DFT results

At the PBEsol + non-self-consistent spin-orbit coupling on rescaled r²SCAN geometries level, a freestanding 0.48 nm thick membrane with (0001) surface orientation, made of molybdenum monophosphide in P-6m2 (3 atomic layers, both faces P-terminated, 300 K, current along [11-20]) (remark: not checked against measurements; a lower magnetic state may have been missed) shows a ballistic conductance per unit width for a Fermi level shift of -0.2 eV of 7.88 G₀/nm, a ballistic conductance per unit width for a Fermi level shift of -0.1 eV of 7.31 G₀/nm, a ballistic conductance per unit width for a Fermi level shift of +0.1 eV of 7.89 G₀/nm and a ballistic conductance per unit width for a Fermi level shift of +0.2 eV of 7.31 G₀/nm.
According to r²SCAN, a freestanding 0.68 nm thick membrane with (110) surface orientation, made of moly disilicide in I4/mmm (3 atomic layers, with 5.6 H atoms/nm² adsorbed in an ordered layer on the top face, 300 K, current along [1-10]) (remark: not checked against measurements) has a ballistic conductance per unit width for a Fermi level shift of -0.2 eV of 4.66 G₀/nm, a ballistic conductance per unit width for a Fermi level shift of -0.1 eV of 3.56 G₀/nm, a ballistic conductance per unit width for a Fermi level shift of +0.1 eV of 3.23 G₀/nm and a ballistic conductance per unit width for a Fermi level shift of +0.2 eV of 4.52 G₀/nm.